ZnCd2SSe2 (space group No. 36) (under uniaxial strain of -2.4% in the [100] direction) was studied in r2SCAN50, where its calculated electronic band gap equals 4.4 eV.